hexagonal tantalum mononitride in P-62m, potassium impurity atoms dissolved, rich limits set by the pure elements or spontaneous vacancies, ignoring other compounds by r2SCAN meta-GGA (remark: this method missed its lab check; may not be converged with the cell's size; this route is in doubt) -> equilibrium E_a for Ta-vacancy-assisted diffusion from the ground-state site, Ta-rich 6.99 eV, equilibrium activation energy for diffusion by the Ta vacancy mechanism, relative to its most stable site (N-rich limit) 4.30 eV